Compound  Case  Method  Remark  Result
amorphous Si₃N₄ film surface with NH₂ and NH site densities of 4.3 and 4.3 nm⁻², respectively  reaction N-H* + Hf(NMe2)4 → N-Hf(NMe2)3* + HNMe2 (Hf(NMe2)4 = tetrakis(dimethylamido)hafnium) at a full inhibitor layer of HCOOH (bound by HCOOH + NH2* → CHO2* + NH3; 4.3 per nm²), less one molecule per cell,, lateral cell area 1.16 nm², under 10 Pa of gas  transition-state theory on HSE06-D3(BJ)//r2SCAN+rVV10  not checked against measurements; an unconfirmed saddle; its edge-sharing tetrahedra may be unusually reactive; one patch of a glass that a learned potential made; the slab has a lower form; with estimated vibrations  activation energy for reaction out of the adsorbed state from the Arrhenius equation at 250 °C 0.77 eV; log10 of the forward rate constant from the adsorbed state (s⁻¹) at 250 °C 5.7; lg(k_rev/s⁻¹), T = 250 °C 7.6; base-10 logarithm of the reactive sticking coefficient, 250 °C -6.7
methylated amorphous SiO₂ as a model for SiOCH, with 2.8 Si–CH₃ nm⁻² and 1.4 OH nm⁻²  reaction O-H* + Ta(NMe2)5 → O-Ta(NMe2)4* + HNMe2 (Ta(NMe2)5 = pentakis(dimethylamido)tantalum) at a full inhibitor layer of acetic acid (bound by AcOH + OH* → C2H3O2* + H2O; 0.7 per nm²), lateral cell area 1.45 nm², under 10 Pa of gas  transition-state theory on r2SCAN+rVV10  not checked against measurements; one patch of a glass that a learned potential made; the slab may have a lower form; with estimated vibrations  activation energy for reaction out of the adsorbed state from the Arrhenius equation at 250 °C 0.87 eV; base-10 logarithm of the Arrhenius A factor for reaction from the adsorbed precursor state in s⁻¹ at 250 °C 13.9; log10 of the forward rate constant from the adsorbed state (s⁻¹) at 250 °C 5.5; lg(k_rev/s⁻¹), T = 250 °C 3.1; base-10 logarithm of the reactive sticking coefficient, 250 °C -9.1
Cu (111), bare  reaction C6H6N* + NH3 → aniline + NH2* at a full inhibitor layer of aniline (bound by aniline → C6H6N* + ½ H2; 5.4 per nm²), lateral cell area 1.48 nm², under 10 Pa of gas  transition-state theory on rev-vdW-DF2//r2SCAN+rVV10  r2SCAN+rVV10 missed its lab check on layers' densities and losses; the reference surface relaxed to a lower form  activation energy for reaction out of the adsorbed state from the Arrhenius equation at 250 °C 0.63 eV; log10 of the forward rate constant from the adsorbed state (s⁻¹) at 250 °C 8.2; lg(k_rev/s⁻¹), T = 250 °C 4.3; base-10 logarithm of the reactive sticking coefficient, 250 °C -9.6
W (110), bare  reaction [C5H4N]* + HfCp2Me2 → Me* + [C5H4N]Hf(C5H5)2Me* (HfCp2Me2 = bis(cyclopentadienyl)dimethylhafnium) at a full inhibitor layer of pyridine (bound by pyridine → C5H4N* + ½ H2; 4.7 per nm²), less one molecule per cell,, lateral cell area 1.48 nm², under 10 Pa of gas  transition-state theory on r2SCAN+rVV10  not checked against measurements; from a constrained structure, not a true saddle; with estimated vibrations  activation energy for reaction out of the adsorbed state from the Arrhenius equation at 250 °C 1.60 eV; base-10 logarithm of the Arrhenius A factor for reaction from the adsorbed precursor state in s⁻¹ at 250 °C 10.0; log10 of the forward rate constant from the adsorbed state (s⁻¹) at 250 °C -5.4; lg(k_rev/s⁻¹), T = 250 °C 1.1; log10 of forward reaction events per site per second at 250 °C, disregarding the reverse reaction -8.1
clean TiN(100) surface  reaction Ru(EtCp)(dmpd) → Ru(EtCp)* + dmpd* (Ru(EtCp)(dmpd) = (2,4-dimethylpentadienyl)(ethylcyclopentadienyl)ruthenium) at a full inhibitor layer of aniline (bound by aniline → C6H6N* + ½ H2; 4.5 per nm²), less one molecule per cell,, lateral cell area 1.78 nm², under 10 Pa of gas  transition-state theory on optB88-vdW//r2SCAN+rVV10  not checked against measurements; a structure isn't fully relaxed; from a constrained structure, not a true saddle; its electronic state is in doubt; the inhibitors move aside, over an unknown barrier; with estimated vibrations  activation energy for reaction out of the adsorbed state from the Arrhenius equation at 250 °C 4.17 eV; log10 of the forward rate constant from the adsorbed state (s⁻¹) at 250 °C -26.6
Ru (0001), bare  reaction Ru(cymene)(chd) → C16H21Ru* + H* (by C-H scission; Ru(cymene)(chd) = (1,3-cyclohexadiene)(p-cymene)ruthenium) at a full inhibitor layer of butanethiol (bound by BuSH → C4H9S* + ½ H2; 5.7 per nm²), less one molecule per cell,, lateral cell area 1.57 nm², under 10 Pa of gas  transition-state theory on optB88-vdW//r2SCAN+rVV10  not checked against measurements; an unconfirmed saddle; with estimated vibrations  activation energy for reaction out of the adsorbed state from the Arrhenius equation at 250 °C 1.18 eV; log10 of the forward rate constant from the adsorbed state (s⁻¹) at 250 °C 1.0; lg(k_rev/s⁻¹), T = 250 °C 8.8; base-10 logarithm of the reactive sticking coefficient, 250 °C -8.7
amorphous HfO2 with 6.7 F per nm²  reaction MoF6 → MoF5* + F* (with one of the surface's O pulled off it and onto the Mo in the product's settled form), 1.19 nm² cell, gas at 10 Pa  transition-state theory on r2SCAN+rVV10  this method missed its lab check on sticking probabilities; includes a rearrangement of the surface; one patch of a glass that a learned potential made; the slab has a lower form  activation energy for reaction out of the adsorbed state from the Arrhenius equation at 250 °C 0.12 eV; base-10 logarithm of the Arrhenius A factor for reaction from the adsorbed precursor state in s⁻¹ at 250 °C 13.2; log10 of the forward rate constant from the adsorbed state (s⁻¹) at 250 °C 12.0; log10 of forward reaction events per site per second at 250 °C, disregarding the reverse reaction 4.2
amorphous Al2O3 with 7.2 OH per nm²  reaction [C2H5S2]* + MoO2Cl2 → Cl* + [C2H5S2]MoO2Cl at a full inhibitor layer of 1,2-ethanedithiol (bound by ethanedithiol + OH* → C2H5S2* + H2O; 2.7 per nm²), less one molecule per cell,, 1.11 nm² cell, gas at 10 Pa  transition-state theory on r2SCAN+rVV10  not checked against measurements; one patch of a glass that a learned potential made; the slab has a lower form; with estimated vibrations  activation energy for reaction out of the adsorbed state from the Arrhenius equation at 400 °C 0.89 eV; base-10 logarithm of the Arrhenius A factor for reaction from the adsorbed precursor state in s⁻¹ at 400 °C 13.3; log10 of the forward rate constant from the adsorbed state (s⁻¹) at 400 °C 6.7; lg(k_rev/s⁻¹), T = 400 °C 7.6; Arrhenius activation energy for product desorption into the gas phase at 400 °C 1.00 eV; log10 of the frequency factor for desorption of the gaseous product in s⁻¹ at 400 °C 20.1
bare Pt(111)  reaction Hf(NMe2)4 → C8H23HfN4* + H* (by C-H scission; Hf(NMe2)4 = tetrakis(dimethylamido)hafnium) at a full inhibitor layer of bis(dimethylamino)dimethylsilane (bound by SiMe2(NMe2)2 → SiC6H17N2* + ½ H2; 1.2 per nm²), 1.67 nm² cell, gas at 10 Pa  transition-state theory on rev-vdW-DF2//r2SCAN+rVV10  not checked against measurements; an unconfirmed saddle; other bonds change too; with estimated vibrations  activation energy for reaction out of the adsorbed state from the Arrhenius equation at 250 °C 0.61 eV; log10 of the forward rate constant from the adsorbed state (s⁻¹) at 250 °C 7.3; lg(k_rev/s⁻¹), T = 250 °C 5.2; base-10 logarithm of the reactive sticking coefficient, 250 °C -6.2
bare Mo(110)  reaction Ru(tmm)(CO)3 → Ru(tmm)(CO)2* + CO* (Ru(tmm)(CO)3 = tricarbonyl(trimethylenemethane)ruthenium) at a full inhibitor layer of butanethiol (bound by BuSH → C4H9S* + ½ H2; 5.9 per nm²), 1.54 nm² cell, gas at 10 Pa  transition-state theory on rev-vdW-DF2//r2SCAN+rVV10  not checked against measurements; from a constrained structure, not a true saddle; the inhibitors move aside, over an unknown barrier; with estimated vibrations  activation energy for reaction out of the adsorbed state from the Arrhenius equation at 250 °C 3.38 eV; log10 of the forward rate constant from the adsorbed state (s⁻¹) at 250 °C -21.7; base-10 logarithm of the reactive sticking coefficient, 250 °C -37.5
amorphous Ta₂O₅ surface bearing 4.7 OH groups per nm²  reaction O-H* + Hf(NO3)4 → O-Hf(NO3)3* + HNO3, lateral cell area 1.27 nm², under 10 Pa of gas  transition-state theory on rev-vdW-DF2//r2SCAN+rVV10  this method missed its lab check on sticking probabilities; one patch of a glass that a learned potential made; the saddle may be that of another motion; the slab has a lower form  activation energy for reaction out of the adsorbed state from the Arrhenius equation at 250 °C 1.24 eV; log10 of the forward rate constant from the adsorbed state (s⁻¹) at 250 °C 2.0; lg(k_rev/s⁻¹), T = 250 °C 11.6; base-10 logarithm of the reactive sticking coefficient, 250 °C -0.3
amorphous InGaZnO4 with 6.9 OH per nm²  reaction OH* + aniline → NHPh* + H2O, 1.16 nm² cell, gas at 10 Pa  transition-state theory on HSE06-D3(BJ)//r2SCAN+rVV10  r2SCAN+rVV10 missed its lab check on sticking probabilities; one patch of a glass that a learned potential made; the slab has a lower form  activation energy for reaction out of the adsorbed state from the Arrhenius equation at 250 °C 0.66 eV; log10 of the forward rate constant from the adsorbed state (s⁻¹) at 250 °C 6.9; lg(k_rev/s⁻¹), T = 250 °C 10.5; base-10 logarithm of the reactive sticking coefficient, 250 °C -2.6
Cu₂O(100) with a bridging OH density of 5.6 nm⁻², as a model of the native oxide on Cu  reaction O-H* + HfCl4 → O-HfCl3* + HCl at a full inhibitor layer of acetylacetone (enol) (bound by Hacac + OH* → C5H7O2* + H2O; 2.8 per nm²), lateral cell area 1.43 nm², under 10 Pa of gas  transition-state theory on rev-vdW-DF2//r2SCAN+rVV10  not checked against measurements; with estimated vibrations  activation energy for reaction out of the adsorbed state from the Arrhenius equation at 250 °C 1.07 eV; log10 of the forward rate constant from the adsorbed state (s⁻¹) at 250 °C 1.7; lg(k_rev/s⁻¹), T = 250 °C 11.2; base-10 logarithm of the reactive sticking coefficient, 250 °C -13.1